DFT results

We ran HSE12s on the (001) BaH<sub>4</sub>O<sub>2</sub>Br<sub>2</sub> surface (#15) (d<sub>slab</sub> = 11.4 Å) and found that its ionization potential is 7.3 eV.

We ran HISS on the (10-10) AlSiO<sub>3</sub> surface (#162) (d<sub>slab</sub> = 8.2 Å) and found that its ionization potential is 7.2 eV.

When the (001) surface of Zn2WO4 (C2/c) (10.8 Å film) is calculated with HSE06 (remark: doubtful: this method may have relaxed the cell to another structure than the given one), the ionization potential is 5.1 eV.

We ran r2SCAN on the (100) surface of Ga3Al2N2P3 (I-4m2) (7.2 Å film) and found that its ionization potential is 5.0 eV.